1. am-InGaZnO<sub>4</sub>, O atom (bonded to 2 In and 1 Ga; 3.64 Å from the defect) at interstitial H (charge -1; as H on metal; nearest metals In at 1.7 Å, Ga at 1.9 Å, Ga at 2.9 Å, In at 3.4 Å and In at 3.5 Å): LAK on r2SCAN geometries (remark: such values missed their lab check; a learned potential made the glass; usually not the lowest form at this charge; the sign means little, as η is near 1) quadrupole coupling C_Q of ¹⁷O 3.97 MHz